* B₂FeO₄ [No. 15], neutral O monovacancy (V(O)) (3-fold site), simulation box of 28 atoms: hybrid DFT (HSE06) (remark: not the ground state) theoretical widest gap near the Fermi level 3.201 eV, theoretical gap between filled and empty levels 3.201 eV, net spin moment of the cell 16 μB, largest spin moment on one atom 3.616 μB
* HgS₃TeZn₃ [No. 160], neutral Zn monovacancy (V(Zn)) (site 2 of 3), simulation box of 32 atoms: HSE12s (remark: doubtful: the moment doesn't fit the electron count, so bands are partly filled on this k-mesh) theoretical widest gap near the Fermi level 0.694 eV, theoretical gap between filled and empty levels 0.000 eV, net spin moment of the cell 1 μB, largest spin moment on one atom 0.353 μB
* BrHSZr, neutral Zr monovacancy (V(Zr)) in a sheet, simulation box of 48 atoms: DFT (r2SCAN) theoretical widest gap near the Fermi level 1.786 eV, theoretical gap between filled and empty levels 0.283 eV
* ReO3-type F₃Sc, H atom occupying a F lattice site (H(F)), substitution level 1/24: hybrid DFT (HSE06) theoretical widest gap near the Fermi level 6.000 eV, theoretical gap between filled and empty levels 6.000 eV
* Br₂Cl₄K₂Mn [No. 139]: evGW0@r2SCAN theoretical widest gap near the Fermi level 3.129 eV, theoretical gap between filled and empty levels 3.129 eV
* Sr2GeS4 [P21/m], Lu substituting for Sr (site 2 of 2), 1 in 8: WC theoretical widest gap near the Fermi level 1.056 eV, theoretical gap between filled and empty levels 0.086 eV
* BiInNa₂Se₄ [No. 10], Pb atom occupying a Na lattice site (Pb(Na)) (site 2 of 2), dopant: Pb, 8.33%: DFT-PBEsol theoretical widest gap near the Fermi level 0.441 eV, theoretical gap between filled and empty levels 0.000 eV
* 8H-CSi, Pb atom occupying a Si lattice site (Pb(Si)) (site 2 of 4), dopant: Pb, 3.12%: GFN1-xTB (tight binding) theoretical widest gap near the Fermi level 1.986 eV, theoretical gap between filled and empty levels 1.986 eV [lab value: undoped CSi (8H, P63mc): band gap 2.86 eV (indirect, exciton gap)]
* Ba₂InO₆Os [No. 225]: GAM (remark: not the ground state) theoretical widest gap near the Fermi level 0.663 eV, theoretical gap between filled and empty levels 0.663 eV
* F₆Mn₂Sr [No. 12]: AM05 (remark: not the ground state) theoretical widest gap near the Fermi level 2.134 eV, theoretical gap between filled and empty levels 2.134 eV
* In5PAsSb3 [Imm2], neutral Sb vacancy (site 1 of 3), 30-atom cell: hybrid DFT (HSE06) theoretical widest gap near the Fermi level 0.426 eV, theoretical gap between filled and empty levels 0.000 eV
* Al₂BaSe₂Te₂ [No. 66], neutral Al monovacancy (V(Al)), simulation box of 28 atoms: hybrid DFT (HSE06) theoretical widest gap near the Fermi level 0.879 eV, theoretical gap between filled and empty levels 0.854 eV, net spin moment of the cell 1 μB, largest spin moment on one atom 0.291 μB
* AlLu₂O₆Sc [No. 12], Y atom occupying a Sc lattice site (Y(Sc)), substitution level 1/4: vdW-DF2 theoretical widest gap near the Fermi level 3.831 eV, theoretical gap between filled and empty levels 3.831 eV
* Ruddlesden-Popper Mn₂O₇Sr₃: TPSSh (remark: not the ground state) theoretical widest gap near the Fermi level 0.582 eV, theoretical gap between filled and empty levels 0.582 eV, largest spin moment on one atom 2.674 μB
* Li₁₄N₆O₃P₂ [No. 147]: r2SCAN0 theoretical widest gap near the Fermi level 6.339 eV, theoretical gap between filled and empty levels 6.339 eV
* O₃ScY [No. 146], La atom occupying a Sc lattice site (La(Sc)) (site 2 of 2), substitution level 1/8: PBE0 theoretical widest gap near the Fermi level 6.729 eV, theoretical gap between filled and empty levels 6.729 eV [lab value: O3ScY (amorphous): band gap 6.0 eV (film)]